compound  symmetry  system  theory  remark  result
GaNbPd2  P4/mmm  -  r2SCAN  -  (ρλ)_max (worst transport axis) 11.7 ×10⁻¹⁶ Ω m²
Sc3SnC  Pm-3m  -  r2SCAN  -  unscreened free-carrier plasma energy ħω_p 2.99 eV; lowest bulk plasmon energy 0.65 eV; interband absorption edge 0.90 eV; width Δ(ħω) of the transparency band above the plasmon 0.25 eV; percentage of solar radiation absorbed by an opaque slab 55 %; daylight transmission at 10 nm thickness 27 %
C20H16Cu2N4O21V8  P-1  -  HSE06  -  computed bandgap energy 1.91 eV
AuPt4Sn3Sr2  P-4m2  -  r2SCAN  -  calculated density 11 g/cm^3
CaCl6K2Pb  P2_1/c  -  r²SCAN+rVV10  -  enthalpy of formation -2.20 eV atom⁻¹
C8H9NO3  P-1  -  r²SCAN+rVV10  -  elastic stiffness constant C45 3.1 GPa; elastic stiffness constant C46 0.4 GPa; elastic stiffness constant C56 -1.9 GPa
CsVF5  C2/c  -  r²SCAN+U  -  saturation magnetic polarisation Js 0.089 T
BiLa3Rb4Se8  R-3m  -  r²SCAN+rVV10  -  enthalpy of formation -1.79 eV atom⁻¹
Al2HfRh3  P4/mmm  -  r2SCAN  -  average QTAIM atomic volume of Hf 13.0 Å³; average QTAIM atomic volume of Rh 21.1 Å³; average QTAIM atomic volume of Al 5.3 Å³
Nb2PdTi5  I4/mmm  -  r2SCAN  -  volume 16.8 Å3/atom
Mn2RuTe6  P-31m  99Ru nuclear gamma resonance (NGR) spectrum  r²SCAN+rVV10  -  chemical isomer shift of Ru relative to ruthenium metal -0.58 mm/s; Mössbauer quadrupole coupling of ruthenium 0.05 mm/s; zz component of the Ru electric-field-gradient tensor in its principal axis system 0.68 ×10²¹ V/m²; asymmetry parameter of the electric field gradient at Ru 0.00
Ba7In2SbN2  Cmmm  -  r²SCAN+rVV10  -  average QTAIM atomic volume of Ba 29.6 Å³; average QTAIM atomic volume of In 48.2 Å³; average QTAIM atomic volume of Sb 58.5 Å³; average QTAIM atomic volume of N 19.2 Å³
CoMn2Si  I4/mmm  -  r2SCAN  metallic, and in good metals electrons carry most of the heat  K/G 1.60; P-wave velocity VP 6.48 km s⁻¹; transverse wave speed cT 3.78 km s⁻¹; average sound speed v_avg 4.19 km s⁻¹; θD 555 K; minimum lattice contribution to the thermal conductivity 1.5 W m-1 K-1
Ca2Ge3InPd4  P-4m2  -  r2SCAN  -  real part of the dielectric function at 633 nm -13; absorptive part ε2 of the complex permittivity for 633 nm light 13
BaPb6Rh3  Cmcm  -  r2SCAN  -  plasma frequency ωp 3.11 eV; rms electron group velocity at EF 4.78 ×10⁵ m/s; ρ0λ product 26.3 ×10⁻¹⁶ Ω m²; min. plasma freq. 1.24 eV; ωp,max 4.37 eV; ρλ product along the best axis 14.0 ×10⁻¹⁶ Ω m²
AuInSr  Pnma  -  r2SCAN  -  lightness (L*) 79; a* -2; b* value -2; CIELAB chroma C* 3
Ca2CuGa  P2_1/m  -  r2SCAN  -  DOS at the Fermi level 0.50 per eV per atom
Hf4Ir7Si6  Im-3m  -  r2SCAN  -  electronic density of states N(EF) with SO coupling 0.20 per eV per atom; E_coh with spin-orbit coupling 6.72 eV atom⁻¹
In4La3  Cmcm  -  r2SCAN  -  orbital-resolved DOS at EF for La 5d (eV⁻¹ per La atom) 0.78; orbital-resolved DOS at EF for La 4f (eV⁻¹ per La atom) 0.065; orbital-resolved DOS at EF for In 5s (eV⁻¹ per In atom) 0.032; orbital-resolved DOS at EF for In 5p (eV⁻¹ per In atom) 0.33
NaLiY2S4  Imma  -  r2SCAN  -  zz component of the Na electric-field-gradient tensor in its principal axis system 0.043 ×10²¹ V/m²; asymmetry parameter of the electric field gradient at Na 0.28; Na quadrupolar coupling magnitude 0.109 MHz; highest Na NQR frequency 0.055 MHz; zz component of the Li electric-field-gradient tensor in its principal axis system -0.008 ×10²¹ V/m²; asymmetry parameter of the electric field gradient at Li 0.07
Ge2Pd3Rh  Pmc2_1  -  r2SCAN  -  enthalpy of formation -0.50 eV atom⁻¹
GeRu4Sc5  P4/mmm  -  r2SCAN  metallic, and in good metals electrons carry most of the heat  K/G 2.31; P-wave velocity VP 5.58 km s⁻¹; transverse wave speed cT 2.92 km s⁻¹; average sound speed v_avg 3.27 km s⁻¹; θD 381 K; minimum lattice contribution to the thermal conductivity 0.97 W m-1 K-1
AgAl2Au2La  P-3m1  -  r2SCAN  -  orbital-resolved DOS at EF for La 5d (eV⁻¹ per La atom) 1.01; orbital-resolved DOS at EF for La 4f (eV⁻¹ per La atom) 0.074; orbital-resolved DOS at EF for Ag 4d (eV⁻¹ per Ag atom) 0.065; orbital-resolved DOS at EF for Au 5d (eV⁻¹ per Au atom) 0.11; orbital-resolved DOS at EF for Al 3p (eV⁻¹ per Al atom) 0.50
Heusler AlNbRu2  -  -  r2SCAN  -  shortest Ru–Al bond length 2.66 angstrom; shortest Ru–Nb bond length 2.66 angstrom
AmFrSe2  R-3m  -  r²SCAN+rVV10  -  shortest Am–Se bond length 2.94 angstrom; shortest Fr–Se bond length 3.67 angstrom
PtCu3  Pm-3m  -  r2SCAN  -  average Bader charge of Pt -0.69 e; average Bader charge of Cu 0.23 e
EuF6Rh  Fm-3m  -  r2SCAN  -  zz component of the Rh electric-field-gradient tensor in its principal axis system 1.90 ×10²¹ V/m²; asymmetry parameter of the electric field gradient at Rh 0.00; zz component of the F electric-field-gradient tensor in its principal axis system 15.6 ×10²¹ V/m²; asymmetry parameter of the electric field gradient at F 0.04
AlLa2Ru  Cm  -  r2SCAN  -  enthalpy of formation -0.37 eV atom⁻¹
Ca2RhSn6  Amm2  -  r2SCAN  -  electronic density of states N(EF) with SO coupling 0.51 per eV per atom
BrO2STl  Pmmn  -  r²SCAN+rVV10  -  computed lowest direct bandgap including spin-orbit interaction 1.94 eV
AgO11P3V2  C2/c  -  r²SCAN+U  -  conduction-band density-of-states effective mass 4.1 mₑ; NC (300 K) 2.1e+20 cm^-3; energy difference from the first conduction band to the next with the same spin 0.00 eV; absolute energy difference between the majority- and minority-spin conduction band edges 1.23 eV; hole effective mass 6.8 mₑ; hole DOS mass mdh 3.3 mₑ
Cu(BF4)2  C2/m  -  r²SCAN+U+rVV10  -  average QTAIM atomic volume of Cu 9.6 Å³; average QTAIM atomic volume of B 1.0 Å³; average QTAIM atomic volume of F 13.7 Å³